compound, symmetry, case, method, calculated band gap [eV]
YScSi2O7, C2, -0.75% biaxial strain in the (001) plane, DFT-LDA, 4.49